Computed values

| compound | symmetry | case | method | remark | energy difference E − E(FM start) [meV per Fe atom] |
|---|---|---|---|---|---|
| Zr2Fe8SiGe3 | Amm2 | no spin | DFT (LDA) | doubtful: it includes the strain energy of another functional's geometry | -182.1 |
| Fe4N3 | I4/mmm | no spin | rMS-RPBEl | doubtful: it includes the strain energy of another functional's geometry | 239.7 |
| Ta3Nb2Fe | Cmmm | no spin | r²SCAN+rVV10 | doubtful: it includes the strain energy of another functional's geometry | 156.9 |
| ordered Fe₃Sn₀.₅Si₀.₅ | P4/mmm | spin-restricted | LDA (VWN) | doubtful: it includes the strain energy of another functional's geometry | 104.6 |
| Fe₂Pd₃Au | P4/mmm | magnetic moments reversed on every other (110) plane | OFR2 | doubtful: it includes the strain energy of another functional's geometry | 147.8 |
| Y2FeC2 | C2/m | no spin | TM | doubtful: it includes the strain energy of another functional's geometry | 91.61 |
| Fe₂Pd₆Au | Fmmm | magnetic moments reversed on every other (010) plane | r²SCAN-L | doubtful: it includes the strain energy of another functional's geometry | 29.93 |
| Zr4FeN2 | Cmcm | spins alternating (001) planes | DFT-HSE06 | doubtful: it includes the strain energy of another functional's geometry | 8.04 |
| Fe₂ZnAl | I4/mmm | spin-restricted | DFT (LDA) | doubtful: it includes the strain energy of another functional's geometry | 80.95 |
| FePtF₆ | P-31c | spin-restricted | mBEEF | doubtful: it includes the strain energy of another functional's geometry | 1299 |
| FeTaTe3 | P21/m | spins alternating (010) planes | r²SCAN+D3(BJ) | doubtful: it includes the strain energy of another functional's geometry | -52.75 |
| Zr3Fe8Zn | R3m | no spin | OFR2 | doubtful: it includes the strain energy of another functional's geometry | 269.4 |
| SrZrFe₄Ge₄ | C2/m | spin-restricted | SCAN | doubtful: it includes the strain energy of another functional's geometry | 567.1 |
| ZrTa₂Fe₃ | P4/mmm | magnetic moments reversed on every other (100) plane | TM | doubtful: it includes the strain energy of another functional's geometry | 1.62 |
| Fe₆Si | R-3m | spin-restricted | PBEsol+SOC | doubtful: it includes the strain energy of another functional's geometry | 305.9 |
| Cd₃Y₄Fe₂ | P2/m | magnetic moments reversed on every other (010) plane | DFT-PBEsol | doubtful | 45.42 |
| Fe3Si | Fm-3m | no spin | MS1 | - | 315.4 |
| D03 Fe₃Ge | - | spin-restricted | mBEEF | - | 560.1 |
| FeGe2 | P4/mmm | spins alternating (110) planes | WC | doubtful: it includes the strain energy of another functional's geometry | 1.69 |
| ScFeGe | I4/mmm | spin-restricted | DFT (LDA) | doubtful: it includes the strain energy of another functional's geometry | -1.60 |
| Fe₃Pd₅ | Cmmm | spin-restricted | PBEsol+SOC | doubtful: it includes the strain energy of another functional's geometry | 834.4 |
| BaFeSbO₆ | P312 | magnetic moments reversed on every other (10-10) plane | OFR2 | doubtful: it includes the strain energy of another functional's geometry | -11.34 |
| BaLaFe2O5 | P4/mmm | no spin | DFT-PBEsol | doubtful | 649.1 |
| rubidium ferrate | Cmcm | spin-restricted | AM05 | - | 487.2 |
| Fe₂Pt₃Al | Cmmm | spin-restricted | DFT-PBEsol | doubtful | 655.0 |
| PdFe₅B₂ | Immm | spin-restricted | DFT-HSE06 | doubtful: it includes the strain energy of another functional's geometry | 1525 |
| iron monostannide | C2/m | spin-restricted | DFT-r2SCAN | doubtful: it includes the strain energy of another functional's geometry | 667.1 |
| Fe₂InSi | P4/mmm | spin-restricted | DFT-HSE06 | doubtful: it includes the strain energy of another functional's geometry | 444.4 |
| Fe3In2B2 | Cmmm | spins alternating (100) planes | TM | doubtful: it includes the strain energy of another functional's geometry | 26.30 |
| Fe₂Sn | P-3m1 | spin-restricted | DFT-r2SCAN | doubtful: it includes the strain energy of another functional's geometry | 758.3 |
| Zr5PtFe4 | P4/mmm | no spin | DFT (LDA) | doubtful: it includes the strain energy of another functional's geometry | -19.61 |
| Fe2Ga2O5 | P-3m1 | spins alternating (11-20) planes | r²SCAN-L | doubtful: it includes the strain energy of another functional's geometry | 78.89 |